HSE06 run on wurtzite GaN (P63mc), As on Ga's site, charge +1, spin 1/2, about C3v symmetry, nucleus: N with 4 Ga at 1.93 to 1.95 Å, 3.05 Å from the atom with the most spin, mean of 3 alike (remark: this charge is never the stable one) finished: net p spin on the atom (in its PAW sphere) = 0.007 electrons
HSE06 run on θ-Al2O3, O vacancy (VO), charge +1, spin 1/2, on the O site with 3 Al at a mean 1.83 Å, about Cs symmetry, nucleus: O with 4 Al at 1.84 to 1.99 Å, 4.19 Å from the atom with the most spin (remark: this charge is never the stable one) finished: net p spin on the atom (in its PAW sphere) = 0.014 electrons
HSE06 run on quartz (SiO2) (P3_221, #154), Al at the Si position next to the O vacancy (AlSi–VO), charge 0, spin 1/2, about C1 symmetry, nucleus: O with 1 Si at 1.60 Å and 1 Al at 1.68 Å, 3.35 Å from the atom with the most spin (remark: this charge is never the stable one) finished: net p spin on the atom (in its PAW sphere) = 0.023 electrons
HSE06 run on 4H-SiC (P63mc), B on C's site next to O on C's site, 4H polytype, charge 0, spin 1/2, on the hexagonal site of C and the quasi-cubic site of C, about Cs symmetry, nucleus: O with 3 Si at 1.81 to 1.88 Å, part of the defect, 2.63 Å from the atom with the most spin finished: net p spin on the atom (in its PAW sphere) = 0.046 electrons
HSE06 run on ferroelectric orthorhombic HfO2, oxygen divacancy (VO–VO), charge +1, spin 1/2, on the O site with 3 Hf at a mean 2.10 Å and the O site with 4 Hf at a mean 2.18 Å, about C1 symmetry, nucleus: O with 4 Hf at 2.12 to 2.29 Å, 2.12 Å from the atom with the most spin (remark: the electron may be partly the host's own) finished: net p spin on the atom (in its PAW sphere) = 0.008 electrons
HSE06 run on Si2N2O (Cmc2_1, #36), P at the Si position (PSi), charge -2, spin 1/2, about C1 symmetry, nucleus: N with 2 Si at 1.72 Å and 1 P at 1.76 Å, 1.76 Å from the atom with the most spin (remark: this charge is never the stable one) finished: net p spin on the atom (in its PAW sphere) = 0.027 electrons
HSE06 run on ordered Hf0.5Zr0.5O2 (Pc, #7), N at the O position (NO), polar orthorhombic phase, Hf and Zr in alternate (001) planes, charge 0, spin 1/2, on the O site with 2 Hf and 1 Zr at a mean 2.11 Å, about C1 symmetry, nucleus: O with 2 Zr at 2.03 to 2.15 Å and 1 Hf at 2.13 Å, 2.82 Å from the atom with the most spin (remark: this charge is never the stable one) finished: net p spin on the atom (in its PAW sphere) = 0.020 electrons
HSE06 run on β-Si3N4, Zn at the Si position (ZnSi), charge 0, spin 1, about Cs symmetry, nucleus: N with 2 Si at 1.73 Å and 1 Zn at 1.99 Å, 3.05 Å from the atom with the most spin finished: net p spin on the atom (in its PAW sphere) = 0.463 electrons
HSE06 run on wurtzite ZnO (P6_3mc, #186), O interstitial (O_i), charge +1, spin 1/2, about C1 symmetry, nucleus: O with 4 Zn at 1.93 to 1.99 Å, 2.7 Å from the atom with the most spin finished: net p spin on the atom (in its PAW sphere) = 0.013 electrons
HSE06 run on wurtzite AlN (P63mc), N on Al's site, charge +1, spin 1/2, about Cs symmetry, nucleus: N with 1 N at 1.44 Å and 3 Al at 1.98 to 2.11 Å, 1.44 Å from the atom with the most spin finished: net p spin on the atom (in its PAW sphere) = 0.031 electrons
HSE06 run on cubic Y2O3 (Ia-3), N on O's site, charge +3, spin 1, about C1 symmetry, nucleus: N with 1 O at 1.26 Å and 3 Y at 2.45 to 2.72 Å, part of the defect and with the most spin (remark: this charge is never the stable one) finished: net p spin on the atom (in its PAW sphere) = 0.860 electrons
HSE06 run on InGaZnO4 (P2/m, #10), Li at the Zn position next to N at the O position (LiZn–NO), Ga and Zn ordered in rows, charge -1, spin 1/2, on the O site with 2 Ga and 2 Zn at a mean 2.03 Å, about Cs symmetry, nucleus: O with 1 Zn at 2.05 Å and 3 In at 2.15 Å, 2.9 Å from the atom with the most spin finished: net p spin on the atom (in its PAW sphere) = 0.015 electrons
HSE06 run on rutile TiO2, Mg at the Ti position (MgTi), charge -1, spin 1/2, about Cs symmetry, nucleus: Ti with 6 O at 1.84 to 2.08 Å, 2.08 Å from the atom with the most spin (remark: this charge is never the stable one) finished: net p spin on the atom (in its PAW sphere) = -0.003 electrons, net d spin on the atom (in its PAW sphere) = -0.018 electrons
HSE06 run on monoclinic ZrO2, As at the O position (AsO), charge +2, spin 1/2, on the O site with 3 Zr at a mean 2.09 Å, about C1 symmetry, nucleus: O with 4 Zr at 2.14 to 2.31 Å, 2.81 Å from the atom with the most spin (remark: this charge is never the stable one) finished: net p spin on the atom (in its PAW sphere) = 0.029 electrons
HSE06 run on bixbyite In2O3 (Ia-3, #206), F at the O position next to the In vacancy (FO–VIn), charge -1, spin 1/2, on the In site with 6 O at a mean 2.19 Å, about C1 symmetry, nucleus: O with 4 In at 2.17 to 2.26 Å, 2.66 Å from the atom with the most spin (remark: this charge is never the stable one) finished: net p spin on the atom (in its PAW sphere) = 0.056 electrons
HSE06 run on h-BN, O at the N position (ON), at the measured lattice, charge 0, spin 1/2, about Cs symmetry, nucleus: N with 3 B at 1.42 to 1.47 Å, 1.47 Å from the atom with the most spin, mean of 2 alike finished: net p spin on the atom (in its PAW sphere) = 0.001 electrons